First-principles data

| Compound | Space group | Functional | Remark | Density of states within about 0.4 eV of the Fermi energy [states/eV per atom] |
|---|---|---|---|---|
| Si₄GeC₃ | P-43m | PBEsol+D3(BJ) | doubtful | 0.114 |